rhombohedral TlTaF6 (space group R-3) / r2SCANh / calculated least direct gap: 6.33 eV / density: 6.36 g/cm³ / energy above competing phases: -50 meV/atom
CuAl3PN5 (space group P21) / DFT (r2SCAN) / bulk modulus: 215 GPa
Tm2GeO5 (space group C2/c) / hybrid DFT (HSE06) (remark: 4f levels left out) / calculated least direct gap: 5.75 eV
orthorhombic ordered In0.5Ga0.5Te (space group Pbca) / r2SCAN+rVV10 / net magnetic moment: 0.00 μB per atom
(001)-oriented monoclinic KGaTe2 surface (space group C2/c), against: water / band alignment in G0W0 (on r2SCAN's bands) / ionisation energy by G0W0: 5.75 eV / electron affinity by G0W0: 3.07 eV / margin for making hydrogen at pH 7 by G0W0: 0.95 eV / margin for making oxygen at pH 7 by G0W0: 0.50 eV / limiting margin for splitting neutral water by G0W0 at the most stable face: 0.50 eV
monoclinic CdAl3SiP5 (space group P2_1) / DFT (r2SCAN) / density: 3.00 g/cm³ / energy above competing phases: 10 meV/atom / cohesive energy: 3.90 eV/atom
orthorhombic LaNiIn4 (space group Cmcm) / DFT (r2SCAN) / density: 7.91 g/cm³ / energy above competing phases: -21 meV/atom / cohesive energy: 3.52 eV/atom / states at Fermi level: 0.37 per eV per atom
hexagonal Ni3GeTe2 (space group P6_3/mmc) / DFT-PBEsol / density: 7.88 g/cm³ / energy above competing phases: 14 meV/atom / states at Fermi level: 0.64 per eV per atom [lab value: density = 7.89 g/cm³ (hexagonal, X-ray density)]